r²SCAN gives MgS12Ti6 (C2/m) a maximum ρλ over the transport axes of 144 ×10⁻¹⁶ Ω m².
r²SCAN gives CNb3Se3 (P21/m) a maximum ρλ over the transport axes of 72.0 ×10⁻¹⁶ Ω m².
r²SCAN gives Fe8Hf2TaZr (P3m1) a maximum ρλ over the transport axes of 18.7 ×10⁻¹⁶ Ω m² and a transport spin polarization of 13 %.
r²SCAN predicts that MgN6Sc3Zr2 (C2/m) has a maximum ρλ over the transport axes of 35.0 ×10⁻¹⁶ Ω m².
r²SCAN gives Mg2PPd5 (Pbam) a maximum ρλ over the transport axes of 26.7 ×10⁻¹⁶ Ω m².
r2SCAN+U predicts that BaMo2O12P3 (R-3c) has a maximum ρλ over the transport axes of 325 ×10⁻¹⁶ Ω m² and a transport spin polarization of 100 %.
r2SCAN+rVV10 predicts that CoMn5Se12 (C2/m) has a maximum ρλ over the transport axes of 90.5 ×10⁻¹⁶ Ω m² and a transport spin polarization of 36 %.
r²SCAN gives Ba2AgAu4Zn3 (P-4m2) a maximum ρλ over the transport axes of 23.0 ×10⁻¹⁶ Ω m².